r2SCAN+rVV10 predicts that Ba4Sb3 (I-43d, #220) has a formation energy of -1.28 eV/atom. HSE06 with spin-orbit coupling where it matters, at 300 K gives wurtzite-stannite copper zinc germanium sulfide a density-of-states mass of the holes in HSE06 of 1.05 mₑ. r2SCAN meta-GGA predicts that ZnCo2Si (P4/mmm, #123) has a volume of 10.9 Å³/atom. DD-RSH-CAM, as a correction to r2SCAN+rVV10 gives the (010) surface of orthorhombic BeSiN2 (Pna21) an electron affinity by DD-RSH-CAM of 0.61 eV and an ionisation energy by DD-RSH-CAM at the most stable face of 8.11 eV. RPBE gives the (112) surface of Ni6SiAs (P4/mmm, #123) an adsorption energy of H by RPBE of -0.702 eV, an adsorption energy of CO by RPBE of -1.68 eV and an adsorption energy of H less that of CO by RPBE of 0.98 eV. r2SCAN+rVV10 gives Ho3TlTe2 (Immm, #71) a formation energy of -1.23 eV/atom. r2SCAN meta-GGA predicts that the (20-21) surface of Ti3PtN2 (P63/mmc, #194) has a surface energy of 1.90 J/m2. HSE06 hybrid DFT gives PtCaTeO6 (P312, #149) a computed least direct gap of 4.28 eV. r2SCAN meta-GGA gives the (110) surface of Fe6SiB2 (Immm, #71) a surface energy of 2.28 J/m2. r2SCAN meta-GGA gives Dy3Ni3Cu (Cmcm) a density of 9.55 g/cm³, an energy above competing phases of 2 meV/atom and a states at Fermi level of 0.61 per eV per atom. r2SCAN+rVV10 predicts that Au2Se3O10 (Cmc21, #36) has a bulk modulus of 43 GPa. r2SCAN meta-GGA gives Ga2Cu2ZrHf (Pmc21, #26) a density of 9.21 g/cm³, an energy above competing phases of 18 meV/atom, a cohesive energy of 4.73 eV/atom and a states at Fermi level of 0.60 per eV per atom. r2SCAN meta-GGA gives Mn4ScP2 (P42/mnm, #136) a bulk modulus of 98 GPa. r2SCAN meta-GGA gives AlFe3Mn4 (Fmmm, #69) a largest atomic moment of 3.49 μB, a magnetisation of 0.53 T and a size of the spin polarisation at Fermi level of 9 %. r2SCAN+rVV10 gives SnPt2Ca2 (C2/c, #15) a density of 8.78 g/cm³, an energy above competing phases of -34 meV/atom, a cohesive energy of 5.03 eV/atom and a states at Fermi level of 0.50 per eV per atom. r2SCAN meta-GGA predicts that Zn4MgS5 (I-4, #82) has a bulk modulus of 74 GPa. DD-RSH-CAM with spin-orbit coupling gives M'-yttrium tantalate a computed excess of the least direct gap over the band gap by DD-RSH-CAM of 0.46 eV. r2SCAN meta-GGA gives the (011) surface of CaCu2Si (Pnma) a work function of 2.41 eV. r2SCAN+rVV10 predicts that Ni2Te (P-3m1) has an exfoliation energy of 28.32 meV/Å². r2SCAN meta-GGA gives the (01-11) surface of Sn2AuRh (P-3m1, #164) a work function of 4.51 eV. the study of adsorption in HSE06 (starting from r2SCAN's structures) gives the (010) surface of wurtz-kesterite copper zinc silicon sulfide an adsorption energy of H by HSE06 of 1.50 eV. r2SCAN meta-GGA gives Ti3GeO8 (P2/m, #10) a static dielectric constant of 118.0. the study of adsorption in HSE06+D4 (starting from r2SCAN's structures) predicts that the (10-10) surface of Zr5Ge4 (P63/mcm, #193) has an adsorption energy of O by HSE06+D4 of -2.633 eV. r2SCAN meta-GGA gives Ta11RhN12 (C2, #5) (remark: the magnetic order is undecided) a net magnetic moment of 0.00 μB/atom. r2SCAN meta-GGA predicts that the (103) surface of Al3FeMn2 (P4/mmm, #123) (remark: on (103), next to Mn) has a barrier to splitting gaseous CH4 in r2SCAN of 1.111 eV and a transition-state energy for splitting CH4 in r2SCAN of 1.11 eV. r2SCAN+rVV10 predicts that Sn3Ag5Ba2 (Ibam, #72) has a density of 7.53 g/cm³, an energy above competing phases of 51 meV/atom, a cohesive energy of 3.43 eV/atom and a states at Fermi level of 0.42 per eV per atom. r2SCAN meta-GGA predicts that Zr4NaS8 (R-3m, #166) has a net magnetic moment of 0.00 μB/atom. r2SCAN+rVV10 predicts that SnAuZnCuS4 (I-4, #82) has a net magnetic moment of 0.00 μB/atom. r2SCAN+rVV10 predicts that BiInO3 (R3c) has a density of 8.67 g/cm³, an energy above competing phases of 25 meV/atom and a cohesive energy of 4.32 eV/atom. r2SCAN+rVV10 predicts that WBiO4 (Cmcm, #63) has a formation energy of -1.96 eV/atom. r2SCAN+rVV10 predicts that Ho6P5 (C2/m) has a volume of 23.6 Å³/atom. r2SCAN meta-GGA predicts that the (001) surface of AuIn3O6 (C2/m) (remark: may be polar) has a surface energy of 0.83 J/m2.